Calculated properties

LDA on r²SCAN+rVV10 geometries predicts that an M-phase (P21/c) HfO2 (001) film with 6 layers of metal ions and vacuum on both sides (2×1 cell, bare, Nb–N codoped (1 Nb for Hf, 1 N for O) per 53 Å² cell, dopants in the outermost cation layer) (remark: not checked against measurements) has a ΔE_sol for host + monoclinic NbON → Nb-doped host + monoclinic HfO2 of -0.272 eV per Nb and a dopant-induced shift in the vacuum-level step ΔE_vac (dopant side minus far side) of -0.01 eV.
r²SCAN on r²SCAN+rVV10 geometries gives a free-standing (101) film of 6 cation layers cut from tetragonal (P42/nmc) ZrO2 (indexed on a 3.6 × 3.6 × 5.2 Å cell, bare, doped with 1 Nb for Zr and 1 N for O per 45 Å² cell, dopants in the second cation layer) (remark: not checked against measurements) a ΔE_sol for host + monoclinic NbON → Nb-doped host + monoclinic ZrO2 of 0.421 eV per Nb and a dopant-induced shift in the vacuum-level step ΔE_vac (dopant side minus far side) of -0.01 eV.